Calculations on a (101)-oriented surface of ordered Mg1.5Zn0.5Au (No. 123) (9.4 Å film) with MVS yield a work function of 3.81 eV. With r2SCAN+rVV10, we obtain for the (001) surface of MnAu6Ag2 (C2/m) (16.4 Å film) a work function of 4.29 eV. With GGA-PBEsol, we obtain for a (11-20)-oriented surface of MoRu4Co (No. 187) (8.1 Å film) a work function of 4.41 eV. With r²SCAN, we obtain for a (10-11)-oriented surface of Pt3Zn2 (No. 166) (4.8 Å film) a work function of 4.84 eV. Calculations on an indium-for-tin substitution in a sheet of HfSn2S6 (1 in 8) with r²SCAN yield a work function of 7.18 eV. Calculations on a (11-20)-oriented surface of Y2HfN3 (No. 164) (10.0 Å film) with r²SCAN yield a work function of 2.89 eV. Calculations on a (110)-oriented surface of Fe5PtPdNi3 (No. 99) (3.7 Å film) with PBEsol+SOC yield a work function of 4.82 eV. With BEEF-vdW, we obtain for a (10-11)-oriented surface of Ru3Co2Ni2 (No. 166) (8.9 Å film) (remark: doubtful) a work function of 4.86 eV. Calculations on a (11-20)-oriented surface of RhPd (No. 156) (5.4 Å film) with optB88-vdW yield a work function of 5.20 eV. Calculations on a (100) film of AuGeTe4 (about 10 Å thick (on the ordered crystal's own axes), with S for the outermost Te) with r²SCAN yield a work function of 5.93 eV. Calculations on a (001)-oriented surface of NbMo2 (No. 139) (4.8 Å film) with r2SCAN+SOC yield a work function of 3.60 eV. With r²SCAN, we obtain for a (100)-oriented surface of YPt5Al2 (No. 139) (8.1 Å film) a work function of 4.44 eV.